crystal, symmetry, theory, result
MoO₂(TeO₃), "P2₁/c, no. 14", r2SCAN+rVV10, distance between the nearest molybdenum and oxygen atoms 1.70 angstrom; distance between the nearest tellurium and oxygen atoms 1.91 angstrom
Ca₂LaIr, "Cmcm, no. 63", r2SCAN+rVV10, distance between the nearest lanthanum and iridium atoms 2.72 angstrom; distance between the nearest calcium and iridium atoms 3.05 angstrom
TiV₇O₁₂, "P1, no. 1", r²SCAN, distance between the nearest titanium and oxygen atoms 1.90 angstrom; distance between the nearest vanadium and oxygen atoms 1.94 angstrom
HfTi₂C₂, "R3̄m, no. 166", r²SCAN, distance between the nearest titanium and carbon atoms 2.11 angstrom; distance between the nearest hafnium and carbon atoms 2.31 angstrom
BaAl, "P6₃/mmc, no. 194", r2SCAN+rVV10, NN Al–Al separation 2.64 angstrom; distance between the nearest barium and aluminum atoms 3.59 angstrom
body-centered cubic molybdenum, -, r²SCAN, NN Mo–Mo separation 2.73 angstrom
SnV₂Br₆, "C2/m, no. 12", r2SCAN+U+rVV10, distance between the nearest vanadium and bromine atoms 2.65 angstrom; distance between the nearest tin and bromine atoms 2.95 angstrom
Sr₃NiRhO₆, "R3̄c, no. 167", r²SCAN, distance between the nearest rhodium and oxygen atoms 2.00 angstrom; distance between the nearest nickel and oxygen atoms 2.15 angstrom; distance between the nearest strontium and oxygen atoms 2.48 angstrom
ZrMoP, "P6̄2m, no. 189", r²SCAN, distance between the nearest molybdenum and phosphorus atoms 2.45 angstrom; distance between the nearest zirconium and phosphorus atoms 2.73 angstrom
C₂₂H₂₄La₂O₁₆, "P1̄, no. 2", r2SCAN+rVV10, distance between the nearest hydrogen and oxygen atoms 0.98 angstrom; distance between the nearest hydrogen and carbon atoms 1.08 angstrom; distance between the nearest carbon and oxygen atoms 1.25 angstrom; NN C–C separation 1.39 angstrom; distance between the nearest lanthanum and oxygen atoms 2.36 angstrom
Cu₂TiS₃, "P2₁/m, no. 11", r2SCAN+rVV10, distance between the nearest titanium and sulfur atoms 2.25 angstrom; distance between the nearest copper and sulfur atoms 2.28 angstrom
α-manganese(II) selenide, "Fm3̄m, no. 225", r²SCAN, distance between the nearest manganese and selenium atoms 2.71 angstrom
Sr₄Fe₃RuO₁₂, "P4/mmm, no. 123", r²SCAN, distance between the nearest iron and oxygen atoms 1.87 angstrom; distance between the nearest ruthenium and oxygen atoms 1.92 angstrom; distance between the nearest strontium and oxygen atoms 2.70 angstrom
zircon-type lutetium orthovanadate, -, r²SCAN, distance between the nearest vanadium and oxygen atoms 1.71 angstrom; distance between the nearest lutetium and oxygen atoms 2.24 angstrom
TiSn₂O₄, "P4₂/mbc, no. 135", r²SCAN, distance between the nearest titanium and oxygen atoms 1.97 angstrom; distance between the nearest tin and oxygen atoms 2.10 angstrom
SrGa2Ge2O8, P21/c, r²SCAN, distance between the nearest germanium and oxygen atoms 1.74 angstrom; distance between the nearest gallium and oxygen atoms 1.81 angstrom; distance between the nearest strontium and oxygen atoms 2.58 angstrom